Computed values

hexagonal MoSeTe in P6̄m2, Sb_Mo (next to 6 Se), 1 out of 8 / SevenNet-l3i5 (machine-learned potential) (remark: doubtful: it includes the strain energy of another functional's geometry) / substitutional energy: 2.8 eV
cubic Na₃AsS₄ (sodium thioarsenate) in I4̄3m, Sn_As, 1 out of 4 / r2SCAN (remark: doubtful: it includes the strain energy of another functional's geometry) / substitutional energy: 0.5 eV
trigonal NbWAl₁₀ in P312, Zr_Nb, 1 out of 4 / r2SCAN (remark: doubtful: it includes the strain energy of another functional's geometry) / substitutional energy: 0.6 eV
tetragonal FeCo₃PtNi₃ in P4̄m2, Cu_Co (next to 4 Co, 4 Ni and 4 Pt), 1 out of 12 / r2SCAN (remark: doubtful: it includes the strain energy of another functional's geometry) / substitutional energy: 0.1 eV
trigonal SrZn₂Sb₂ in P3̄m1, Ge_Sb, 1 out of 12 / PBEsol / substitutional energy: 0.6 eV
orthorhombic ordered In₀.₅Ga₀.₅P in Pmn2₁, Si_Ga, -2.25% (001) epitaxial strain, dopant fraction 1/8 / PBE / substitutional energy: 1.4 eV
hexagonal NaSnSb in P6₃mc, Te_Sb, 1 out of 8 / LAK (remark: doubtful: it includes the strain energy of another functional's geometry) / substitutional energy: 0.0 eV
L12 TaCo₃ in Pm3̄m, Nb_Ta, 1 out of 8 / PET-OMAD-S (machine-learned potential) / substitutional energy: 0.3 eV